DFT results

* glassy InGaZnO₄, O atom (bonded to 2 Ga and 1 Zn; to 1 Ga and 2 Zn without the defect; 3.70 Å from the defect) at interstitial H (charge +1; as a hydroxyl; nearest metals Ga at 2.3 Å, Zn at 2.4 Å, Zn at 2.6 Å, In at 2.8 Å and In at 2.8 Å): LAK on r2SCAN geometries (remark: such values missed their lab check; a learned potential made the glass; includes a lasting rearrangement of the glass; the sign means little, as η is near 1) ¹⁷O quadrupolar coupling constant C_Q 4.24 MHz
* methylated amorphous SiO₂ with 2.8 Si-CH₃/nm² and 1.4 OH/nm² (model of SiOCH), reaction O-H* + SiH3(nBu) → O-SiH2(nBu)* + H2 (SiH3(nBu) = butylsilane), supercell area 1.45 nm², p_gas = 10 Pa: transition-state theory on HSE06-D3(BJ)//r2SCAN+rVV10 (remark: r2SCAN+rVV10 missed its lab check on sticking probabilities; one patch of a glass that a learned potential made; the slab may have a lower form) base-10 logarithm of the per-site net rate in s⁻¹ at 150 °C, assuming no competing reactions -12.2, base-10 logarithm of the per-site net rate in s⁻¹ at 250 °C, assuming no competing reactions -10.2, base-10 logarithm of the per-site net rate in s⁻¹ at 350 °C, assuming no competing reactions -8.8, base-10 logarithm of the per-site net rate in s⁻¹ at 450 °C, assuming no competing reactions -7.8